Simulation summary

We ran HSE06 hybrid DFT on O on C's site next to a vacancy of C in C (space group Fd-3m) (charge +1, spin 1/2, about Cs symmetry, nucleus: C with 3 C at 1.49 to 1.51 Å, with the most spin, mean of 2 alike) (remark: may be spin-contaminated) and found that its ¹³C hyperfine tensor eigenvalue with the smallest absolute value is 141 MHz, its ¹³C hyperfine principal value A_2 (intermediate in magnitude) is 141 MHz, its ¹³C hyperfine tensor eigenvalue with the largest absolute value is 328 MHz and its core-polarization correction to the ¹³C Fermi-contact hyperfine coupling is -71.3 MHz.
When chlorine substituting for carbon neighboring vanadium substituting for silicon in 4H-SiC (4H polytype, charge +2, spin 1, on the quasi-cubic site of C and the quasi-cubic site of Si, about C3v symmetry, nucleus: C with 4 Si at 1.93 to 1.96 Å and 1 V at 2.41 Å, 2.41 Å from the atom with the most spin) is calculated with HSE06 hybrid DFT, the ¹³C hyperfine tensor eigenvalue with the smallest absolute value is -3.16 MHz, the ¹³C hyperfine principal value A_2 (intermediate in magnitude) is -3.64 MHz, the ¹³C hyperfine tensor eigenvalue with the largest absolute value is -3.64 MHz and the core-polarization correction to the ¹³C Fermi-contact hyperfine coupling is -0.88 MHz.